Simulation summary

At the LAK on r²SCAN geometries level, an O atom (neighbours Ga at 1.78 Å (which has 3 O), Ga at 1.89 Å (6 O), Zn at 1.95 Å (4 O); 3.06 Å from the defect) at an O vacancy (charge +1; the missing O was bonded to 2 Ga and 1 Zn; nearest metals Ga at 1.7 Å, Ga at 1.8 Å, Zn at 2.0 Å, In at 3.7 Å and Zn at 3.8 Å) in amorphous InGaZnO4 (remark: not checked against measurements; a learned potential made the glass; this form is never the stable one in HSE06) shows an isotropic ¹⁷O hyperfine coupling of -36.6 MHz, a principal ¹⁷O hyperfine value (smallest in size) of -26.8 MHz, a principal ¹⁷O hyperfine value (middle in size) of -27.3 MHz and a principal ¹⁷O hyperfine value (largest in size) of -55.7 MHz.